First-principles data

| formula | system | method | remark | ¹¹⁵In quadrupolar coupling constant C_Q [MHz] |
|---|---|---|---|---|
| amorphous InGaZnO4 of low density (5.24 g/cm³) | In atom (bonded to 5 O; to 4 O without the defect; 2.41 Å from the defect) at interstitial H (charge -1; as a hydroxyl; nearest metals In at 2.4 Å, In at 2.5 Å, Zn at 2.6 Å, Zn at 2.8 Å and Ga at 3.1 Å) | LAK on r²SCAN geometries | such values missed their lab check, which had only other elements; a learned potential made the glass; metals trap two of the electrons, and in HSE06 such forms are almost never as stable as charge +1; includes a lasting rearrangement of the glass | -207 |